Calculated properties

hexagonal MoRu (P6̄m2), under biaxial strain of +0.8% in the (0001) plane; TPSS; density of states N(E) averaged over approximately EF ± 0.2 eV 0.932 states/eV per atom; avg. Fermi velocity vF 4.913 10⁵ m/s
rhombohedral HgSeTeZn (R3m); SevenNet-0 (machine-learned potential); mean atomic volume 30 Å3/atom